formula; system; theory; remark; Bader charge of the reacting W atom at the transition state [e]; Bader charge of the reacting N atom at the transition state [e]; Bader charge of the reacting Hf atom at the transition state [e]; Bader charge of the reacting Cl atom at the transition state [e]
bare tungsten(110); "reaction [C2H6N]* + HfCl4 → Cl* + [C2H6N]HfCl3 at a full inhibitor layer of tris(dimethylamino)(methyl)silane (bound by SiMe(NMe2)3 → SiC5H15N2* + C2H6N*; 1.3 per nm²), 1.48 nm² supercell"; r2SCAN+rVV10; an unconfirmed saddle; -0.01; -1.20; 2.32; -0.72